Calculated properties

compound  symmetry  method  remark  enthalpy of mixing ΔH_mix with respect to pure Im-3m rubidium and Im-3m tungsten [meV/atom]
RbW  Pm-3m  PBE  doubtful: the cell and its end members may not have kept one structure  3589